Calculated properties

Task: estimate the HSE06 hybrid DFT result for Cs2SrZnBr6 in Fm-3m.
Answer: theoretical density 4.159 g/cm³, mean nearest-neighbor separation 2.944 Å, cell parameter a 11.28 Å and mean distance d_avg of the 6 nearest atoms from the Zn site 2.637 Å

Q: What does r2SCAN meta-GGA give for the Ta-Cu-Al compound TaCu2Al in P4/mmm, no. 123?
A: The theoretical density is 10.12 g/cm³, the mean nearest-neighbor separation is 2.574 Å, the cell parameter a is 2.869 Å, the c lattice constant is 6.676 Å and the mean distance d_avg of the 13 nearest atoms from the Cu site is 2.731 Å.

Q: What does HSE06 hybrid DFT give for hafnium titanium oxide (Hf3TiO8) in I-42m, no. 121?
A: The theoretical density is 9.053 g/cm³, the mean nearest-neighbor separation is 1.970 Å, the cell parameter a is 5.010 Å, the c lattice constant is 10.40 Å and the mean distance d_avg of the 4 nearest atoms from the Ti site is 1.842 Å.

Task: estimate the r2SCAN meta-GGA result for Ti2WAl3 in R-3m.
Answer: theoretical density 6.170 g/cm³, mean nearest-neighbor separation 2.710 Å, cell parameter a 5.118 Å, c lattice constant 12.83 Å and mean distance d_avg of the 16 nearest atoms from the Ti site 3.059 Å

Q: What does GGA-PBEsol give for SnPbGe2CSi3 in Pm?
A: The theoretical density is 5.443 g/cm³, the mean nearest-neighbor separation is 2.220 Å, the cell parameter a is 6.241 Å, the unit-cell parameter b is 4.022 Å, the c lattice constant is 6.909 Å and the conventional-cell β is 93.49 °.

Task: estimate the r2SCAN meta-GGA result for V3Mn in Cmmm.
Answer: theoretical density 6.938 g/cm³, mean nearest-neighbor separation 2.442 Å, cell parameter a 2.913 Å, unit-cell parameter b 4.226 Å, c lattice constant 8.079 Å and mean distance between the V site and its first-shell neighbors 2.669 Å

Q: What does HSE06 hybrid DFT give for Li4NF in R-3m, no. 166?
A: The theoretical density is 1.705 g/cm³, the mean nearest-neighbor separation is 1.987 Å, the cell parameter a is 3.431 Å, the c lattice constant is 17.41 Å and the mean distance d_avg of the 6 nearest atoms from the F site is 2.222 Å.

Q: What does GGA-PBEsol give for nickel silicide (Ni2Si3) in P63/mmc, no. 194?
A: The theoretical density is 5.244 g/cm³, the mean nearest-neighbor separation is 2.304 Å, the cell parameter a is 3.651 Å, the c lattice constant is 11.06 Å and the mean distance d_avg of the 8 nearest atoms from the Ni site is 2.344 Å.

Q: What does r2SCAN meta-GGA give for HfNb2CN2 in Immm, no. 71?
A: The theoretical density is 9.900 g/cm³, the mean nearest-neighbor separation is 2.202 Å, the cell parameter a is 3.184 Å, the unit-cell parameter b is 4.498 Å, the c lattice constant is 9.470 Å and the mean distance d_avg of the 6 nearest atoms from the Nb site is 2.246 Å.

Q: What does r2SCAN meta-GGA give for Ga2Al2As3Bi in R3m?
A: The theoretical density is 5.220 g/cm³, the mean nearest-neighbor separation is 2.488 Å, the cell parameter a is 4.125 Å, the c lattice constant is 40.63 Å and the mean distance d_avg of the 4 nearest atoms from the Bi site is 2.657 Å.

Q: What does r2SCAN meta-GGA give for zirconium lead oxide (ZrPbO4) in I-4m2, no. 119?
A: The theoretical density is 6.553 g/cm³, the mean nearest-neighbor separation is 2.105 Å, the cell parameter a is 4.030 Å, the c lattice constant is 11.31 Å and the mean distance d_avg of the 6 nearest atoms from the Pb site is 2.172 Å.

Q: What does r2SCAN meta-GGA give for Hf2NbN in Cmmm?
A: The theoretical density is 11.73 g/cm³, the mean nearest-neighbor separation is 2.199 Å, the cell parameter a is 4.741 Å, the unit-cell parameter b is 8.969 Å, the c lattice constant is 3.088 Å and the mean distance d_avg of the 2 nearest atoms from the Nb site is 2.371 Å.